Simulation summary

At the r2SCAN+rVV10 level, ZnMe2 adsorbed on bare Rh(111) (coverage 1.01 per nm², reacted: split into ZnCH3 (on Rh) and CH3 (on Rh), 1 Zn-C bond opened) (remark: this method missed its lab check) shows a reactive adsorption energy relative to the gas-phase molecule (negative = exothermic) of -2.28 eV. At the HSE06-D3//r2SCAN+rVV10 level, InMe3 adsorbed on bare Si0.5Ge0.5(100), with buckled dimers (p(2×2)) (coverage 0.82 per nm², reacted: split into InCH3 (on Ge and Si), CH3 (on Ge) and CH3 (on Si), 2 In-C bonds opened) (remark: the same calculation in r2SCAN+rVV10 missed its lab check; one random arrangement of the alloy) shows a reactive adsorption energy relative to the gas-phase molecule (negative = exothermic) of -4.30 eV. At the vdW-DF2 level, SiCl4 on the clean W-terminated WC(0001) surface (coverage 1.14 per nm², reacted: split into SiCl2 (on W) and 2 × Cl (on W), 2 Si-Cl bonds opened) (remark: the same calculation in r2SCAN+rVV10 missed its lab check; other products may be lower) shows a reactive adsorption energy relative to the gas-phase molecule (negative = exothermic) of -3.06 eV. At the r2SCAN+rVV10 level, the B2H6/NiSi(010) adsorption system, bare substrate, Pnma axes with b < a and b < c (coverage 0.89 per nm², reacted: split into B2H5 (on Ni and Si) and H (on Si), 1 B-H bond opened) (remark: not checked against measurements; the thin slab distorts; the surface is metastable, as it has a lower form; other products may be lower) shows a reactive adsorption energy relative to the gas-phase molecule (negative = exothermic) of -1.33 eV. At the rev-vdW-DF2//r2SCAN+rVV10 level, GaMe3 adsorbed on bare β-Si3N4(0001) (coverage 0.67 per nm², reacted: split into Ga (on N) and 3 × CH3 (on Si), 3 Ga-C bonds opened) (remark: not checked against measurements; the surface is metastable, as it has a lower form) shows a reactive adsorption energy relative to the gas-phase molecule (negative = exothermic) of -6.53 eV. According to vdW-DF2, MoO2Cl2(ads) on clean Ni(111) (coverage 1.20 per nm², reacted: split into MoO2Cl (on Ni) and Cl (on Ni), 1 Mo-Cl bond opened) (remark: the same calculation in r2SCAN+rVV10 missed its lab check; other products may be lower) has a reactive adsorption energy relative to the gas-phase molecule (negative = exothermic) of -1.60 eV. At the RPBE-D3//r2SCAN+rVV10 level, BCl3 precursor or reactant on an unpassivated α-Al2O3(0001) surface (coverage 0.73 per nm², reacted: split into BCl2 (on Al and O) and Cl (on Al), 1 B-Cl bond opened) (remark: not checked against measurements; other products may be lower) shows a reactive adsorption energy relative to the gas-phase molecule (negative = exothermic) of -2.74 eV. According to vdW-DF2, F2(ads) on clean Cu(111) (coverage 1.14 per nm², reacted: split into 2 × F (on Cu), 1 F-F bond opened) (remark: the same calculation in r2SCAN+rVV10 missed its lab check) has a reactive adsorption energy relative to the gas-phase molecule (negative = exothermic) of -5.97 eV. At the r2SCAN+rVV10 level, NF2 adsorbed on α-cristobalite SiO2(101) with 4.9 single silanols per nm² (coverage 0.61 per nm², reacted: split into NOHF (with OH from the surface, unbound) and F (on Si), 1 F-N bond opened) (remark: this method missed its lab check; other products may be lower) shows a reactive adsorption energy relative to the gas-phase molecule (negative = exothermic) of -1.47 eV. At the rev-vdW-DF2 level, H2S(ads) on clean Co(0001) (coverage 1.19 per nm², reacted: split into S (on Co) and 2 × H (on Co), 2 S-H bonds opened) (remark: the same calculation in r2SCAN+rVV10 missed its lab check; other products may be lower) shows a reactive adsorption energy relative to the gas-phase molecule (negative = exothermic) of -2.94 eV. At the rev-vdW-DF2 level, AcOH adsorbed on the bare RuO2(110) surface (coverage 0.85 per nm², reacted: split into C2H3O2 (on Ru) and H (on O), 1 O-H bond opened) (remark: the same calculation in r2SCAN+rVV10 missed its lab check; other products may be lower) shows a reactive adsorption energy relative to the gas-phase molecule (negative = exothermic) of -2.65 eV. At the r2SCAN+rVV10 level, HfCp2Cl2 adsorbed on bare β-Mo2N(001) (coverage 0.69 per nm², reacted: split into HfC10H10Cl (on Mo) and Cl (on Mo), 1 Hf-Cl bond opened) (remark: this method missed its lab check; the surface is metastable, as it has a lower form; other products may be lower) shows a reactive adsorption energy relative to the gas-phase molecule (negative = exothermic) of -2.73 eV. According to rev-vdW-DF2//r2SCAN+rVV10, adsorbed CO on a hydroxylated wurtzite ZnO(10-10) slab with 3.0 terminal OH, 3.0 bridging OH and 3.0 H2O per square nanometre (coverage 0.75 per nm², reacted: CHO2 (with OH from the surface, on Zn)) (remark: not checked against measurements; other products may be lower) has a reactive adsorption energy relative to the gas-phase molecule (negative = exothermic) of -0.31 eV. According to RPBE-D3//r2SCAN+rVV10, SiCl4 on clean monoclinic HfO2(-111) (coverage 0.76 per nm², reacted: split into SiCl3 (on Hf and O) and Cl (on Hf), 1 Si-Cl bond opened) (remark: not checked against measurements; other products may be lower) has a reactive adsorption energy relative to the gas-phase molecule (negative = exothermic) of -2.16 eV. According to rev-vdW-DF2//r2SCAN+rVV10, AlMe2Cl adsorbed on hydroxylated bixbyite In2O3(111), with 3.4 bridging OH per nm² (coverage 0.56 per nm², reacted: split into AlCH3Cl (on O) and CH3 (on O), 1 Al-C bond opened) (remark: not checked against measurements; electrons probably enter the slab's conduction band, so it's sensitive to the cell and method; counts from the monomer, though the vapour can be largely dimers; other products may be lower) has a reactive adsorption energy relative to the gas-phase molecule (negative = exothermic) of -3.09 eV. At the rev-vdW-DF2//r2SCAN+rVV10 level, HfCp2Me2 adsorbed on bare monoclinic WO3(001) (coverage 0.92 per nm², reacted: split into HfC11H13 (on O) and CH3 (on O), 1 Hf-C bond opened) (remark: not checked against measurements; electrons probably enter the slab's conduction band, so it's sensitive to the cell and method; other products may be lower) shows a reactive adsorption energy relative to the gas-phase molecule (negative = exothermic) of -2.66 eV.